Calculated properties

crystal, symmetry, theory, net magnetization [μB per atom]
CsCuSiS3, C2/m, r2SCAN+rVV10, 0.0
LiMg2AlTe4, "Pmn21, no. 31", r2SCAN+rVV10, 0.0
zirconium dialuminide (ZrAl2), "I41/amd, no. 141", r2SCAN meta-GGA, 0.0
MoCuIn26P26, R3m, r2SCAN+rVV10, 0.0